PET-OMat-S (machine-learned potential) gives tetragonal Co4Fe2CGe2 (I4/mmm) an energy of formation of -0.08 eV per atom. r2SCAN+D3(BJ) gives rhombohedral CdK2Rb2P2 (R-3m) an energy of formation of -0.45 eV per atom. PBEsol predicts that V2Nb2C3Si (P3m1) has an energy of formation of -0.58 eV per atom. LDA predicts that tetragonal Al2Co3Mo (P4/mmm) (remark: doubtful: it includes the strain energy of another functional's geometry) has an energy of formation of -0.47 eV per atom. r²SCAN gives orthorhombic Rh5Mg2B4 (Fmmm) an energy of formation of -0.46 eV per atom. r2SCAN+SOC predicts that LuCuAl (P-62m) (remark: doubtful: it includes the strain energy of another functional's geometry) has an energy of formation of -0.51 eV per atom. PET-OMat-S (machine-learned potential) gives tetragonal MoTi4N4 (I4/m) an energy of formation of -1.49 eV per atom. r²SCAN gives cubic Ni3CdO4 (Pm-3n) an energy of formation of -1.06 eV per atom. OFR2 gives Ba3Sr3SnGeO2 (R-3m) an energy of formation of -1.50 eV per atom. MS-PBEl gives orthorhombic Pd4Cu2TiY (Pmm2) (remark: doubtful: it includes the strain energy of another functional's geometry) an energy of formation of -0.55 eV per atom. r²SCAN gives tetragonal Nb2TiGe2 (P4/mbm) an energy of formation of -0.62 eV per atom. PBEsol predicts that orthorhombic CdZn2CuTi3Si2 (Amm2) has an energy of formation of -0.33 eV per atom. LDA predicts that a two-dimensional (2D) nanosheet of trigonal BiSF (P3m1) (1-layer) has an energy of formation of -1.28 eV per atom. r²SCAN gives monoclinic CoAgCs2I4Cl2 (C2/m) an energy of formation of -1.11 eV per atom. N12 predicts that trigonal RuLaSbO6 (P312) (remark: doubtful: it includes the strain energy of another functional's geometry) has an energy of formation of -1.90 eV per atom. r²SCAN gives monoclinic Au4PtFe (C2/m) an energy of formation of 0.03 eV per atom. LAK gives monoclinic PdNiPt2Zr4 (Pm) (remark: doubtful: it includes the strain energy of another functional's geometry) an energy of formation of -0.83 eV per atom. PBEsol gives monoclinic Ba2SO5 (C2) an energy of formation of -1.72 eV per atom. HSE06 predicts that K3NaAu2Bi2 (Pm) has an energy of formation of -0.45 eV per atom. SCAN+rVV10 predicts that tetragonal GaAl5IrCa (P4mm) (remark: doubtful: it includes the strain energy of another functional's geometry) has an energy of formation of -0.58 eV per atom. HSE06 gives rhombohedral SnGe4Se4Te (R3m) an energy of formation of -0.18 eV per atom. PBEsol+D3(BJ) gives InAlSe3 (Cmc21) (remark: doubtful: it includes the strain energy of another functional's geometry) an energy of formation of -0.60 eV per atom. PET-OMat-S+D3(BJ) (machine-learned potential) predicts that tetragonal HgGeSb2 (I-42d) has an energy of formation of 0.15 eV per atom. rev-vdW-DF2 gives tetragonal Al2AgZr2 (P4/mbm) (remark: doubtful: it includes the strain energy of another functional's geometry) an energy of formation of -0.38 eV per atom. HSE06 gives hexagonal BiIrZr6Sb (P-6) (remark: doubtful: it includes the strain energy of another functional's geometry) an energy of formation of -0.73 eV per atom. MACE-MPA-0 (machine-learned potential) predicts that In3AlGa3P2As5 (Cm) has an energy of formation of -0.32 eV per atom. rev-vdW-DF2 gives monoclinic Zn3Cd3S4Se2 (C2) (remark: doubtful: it includes the strain energy of another functional's geometry) an energy of formation of -0.72 eV per atom. HSE06 gives Y3Co (Pnma) (remark: doubtful: it includes the strain energy of another functional's geometry) an energy of formation of 0.01 eV per atom. PET-OMat-S (machine-learned potential) gives Fe2Ir (Cmcm) (remark: not the ground state) an energy of formation of 0.00 eV per atom. MS0 predicts that Mg2Cd4SeS4Te (Cm) (remark: doubtful: it includes the strain energy of another functional's geometry) has an energy of formation of -0.86 eV per atom. BEEF-vdW predicts that monoclinic Cu2Ag7 (C2/m) (remark: doubtful: it includes the strain energy of another functional's geometry) has an energy of formation of 0.07 eV per atom. r²SCAN predicts that orthorhombic NiLa2Sb (Pnma) has an energy of formation of -0.91 eV per atom.